DFT results

hexagonal Hf (P6_3/mmc, No. 194), chromium hopping between interstitial positions
functional: PBEsol on r2SCAN geometries
magnetic moment of Cr in the lowest-energy state: 0 μ_B

hexagonal B2Hf (P6/mmm, No. 191), chromium hopping between interstitial positions
functional: optB86b-vdW on r2SCAN geometries
magnetic moment of Cr in the lowest-energy state: 1.03 μ_B

hexagonal AlNTi2 (P6_3/mmc, No. 194), chromium hopping between interstitial positions
functional: r²SCAN
magnetic moment of Cr in the lowest-energy state: 2.93 μ_B
defect relaxation volume in the ground state: 12.3 Å³
shortest Cr-Al distance in the lowest-energy state: 2.29 Å
shortest Cr-Ti distance in the lowest-energy state: 2.54 Å